First-principles data

Within HSE06, a substitutional Cd atom in carbon (C) [#227] (charge -1, spin 1/2, about C3v symmetry, nucleus: C with 4 C at 1.54 to 1.57 Å, 4.7 Å from the atom with the most spin, mean of 3 alike) is found to have a smallest-magnitude principal value of the ¹³C hyperfine tensor of 4.26 MHz, a middle principal component of the carbon-13 HFC tensor (ordered by magnitude) of 4.47 MHz, a ¹³C hyperfine principal value Azz (largest in magnitude) of 5.71 MHz and a core polarisation term of the ¹³C isotropic HFCC of -0.28 MHz.
Within HSE06, interstitial Ir in 4H-SiC [P63mc] (4H polytype, charge +2, spin 1/2, about Cs symmetry, nucleus: C with 4 Si at 1.87 to 1.98 Å and 1 Ir at 2.36 Å, 2.36 Å from the atom with the most spin) (remark: this charge is never the stable one; sensitive to the k-mesh) is found to have a smallest-magnitude principal value of the ¹³C hyperfine tensor of 40.1 MHz, a middle principal component of the carbon-13 HFC tensor (ordered by magnitude) of 41.1 MHz, a ¹³C hyperfine principal value Azz (largest in magnitude) of 72.0 MHz and a core polarisation term of the ¹³C isotropic HFCC of -10.3 MHz.